First-principles data

At the GGA-PBEsol level, ZrTiN2 (C2/m) shows a density of states within about 0.4 eV of the Fermi level of 0.397 states/eV per atom. At the DFT-LDA level, TiN (No. 71) (under +1% of biaxial strain in the (110) plane) shows a density of states within about 0.4 eV of the Fermi level of 0.415 states/eV per atom. At the RPBE level, a neutral N interstitial in MoN (P63/mmc) (32-atom cell) shows a density of states within about 0.4 eV of the Fermi level of 0.366 states/eV per atom. At the GGA-PBEsol level, Cd substituting for Ag in Ag3Li3Ga2 (P-6m2) (1 in 9) shows a density of states within about 0.4 eV of the Fermi level of 0.340 states/eV per atom. At the r²SCAN level, BaZrAl4Si2Ge2 (No. 10) (remark: doubtful: the k-mesh, or the interpolation on it, may be too coarse) shows a density of states within about 0.4 eV of the Fermi level of 0.354 states/eV per atom. At the GGA-PBEsol level, I_{Te} in PdTeSe (No. 156) (25% I) shows a density of states within about 0.4 eV of the Fermi level of 0.481 states/eV per atom. According to rVV10, Ti3Ta3Al2C4 (No. 156) has a density of states within about 0.4 eV of the Fermi level of 0.317 states/eV per atom. According to r2SCAN+rVV10, Ga substituting for Mn in Ba2Mn2Bi2O (P63/mmc) (8.33% Ga) (remark: not the ground state) has a density of states within about 0.4 eV of the Fermi level of 0.122 states/eV per atom, a spin polarisation near the Fermi level of -46.51 %, a net spin moment of the cell of 53.92 μB and a largest spin moment on one atom of 3.735 μB. At the GGA-PBE level, Nb_{Ti} in TiTaSi4 (No. 22) (1 in 6) shows a density of states within about 0.4 eV of the Fermi level of 0.300 states/eV per atom. According to GGA-PBE, Zn_{Ni} (next to 4 Co, 4 Mn and 4 Ni) in Mn2Co3Ni3 (No. 115) (16.7% Zn) has a density of states within about 0.4 eV of the Fermi level of 1.224 states/eV per atom and a largest spin moment on one atom of 3.010 μB. At the GGA-PBEsol level, a neutral C interstitial in NiAl (R-3m) (32-atom cell) shows a density of states within about 0.4 eV of the Fermi level of 0.477 states/eV per atom. According to GGA-PBEsol, neutral V_{N} (next to 5 Hf and 1 Zr) in Hf3ZrC2N2 (No. 6) (32-atom cell) has a density of states within about 0.4 eV of the Fermi level of 0.235 states/eV per atom.